DFT results

crystal & symmetry & theory & mixing energy relative to Ge and Si in the P43212 structure [meV atom⁻¹] \\
\hline
monoclinic GeSi & No. 4 & Tersoff (force field) & 25.24 \\